First-principles data

Q: What does HSE06 on r²SCAN geometries give for an O atom (bonded to 4 Zn; 3.24 Å from the defect) at an O vacancy (charge +2; the missing O was bonded to 1 In, 1 Ga and 1 Zn; nearest metals Zn at 1.7 Å, In at 2.1 Å, Ga at 2.9 Å, Zn at 3.2 Å and Zn at 3.5 Å) in melt-quenched amorphous InGaZnO4 (quench rate 270 K/ps) (remark: such values missed their lab check; a learned potential made the glass; includes a lasting rearrangement of the glass)?
A: The quadrupole coupling C_Q of ¹⁷O is -1.81 MHz.